Calculated properties

When an In atom (bonded to 5 O; 3.76 Å from the defect) at interstitial H (charge -1; as H on metal; nearest metals Ga at 1.6 Å, Ga at 2.2 Å, In at 2.2 Å, Ga at 2.8 Å and Zn at 3.0 Å) in non-crystalline InGaZnO$_4$ formed by cooling at 270 kelvin per picosecond is calculated with HSE06 on r²SCAN geometries (remark: such values missed their lab check, which had only other elements; a learned potential made the glass; usually not the lowest form at this charge), the indium-115 quadrupolar coupling C_Q is -172 MHz.